| Compound | Symmetry | System | Method | net magnetic moment μ [μB/atom] |
|---|---|---|---|---|
| Br6 Mn2 Pb1 | C2/m | two-dimensional (2D) nanosheet, N = 2 layers | r²SCAN+rVV10 | 1.11 |